DFT results

With the study of a defect (r2SCAN, against HSE06's band edges), we obtain for interstitial H (Hᵢ) in cubic Bi₃Ga₅O₁₂ (bismuth gallium oxide) in Ia3̄d an E_f(defect) at E_F = (E_V + E_C)/2 for the most favorable chemical potentials of 0.85 eV.

With r2SCAN, we obtain for orthorhombic CuHf₂₃N₁₂ (copper hafnium nitride) in Pmm2 (ISPIN = 1) a ΔE_f of -1.25 eV atom⁻¹.

Calculations on monoclinic RhAl₃₁Bi₁₆Sb₁₆ (rhodium aluminum bismuth antimonide) in C2 with r2SCAN+rVV10 yield a volume of 30.3 Å3/atom.

With r2SCAN, we obtain for the (110) surface of Ti8O2N3 in C2/m a vacuum work function of 3.57 eV.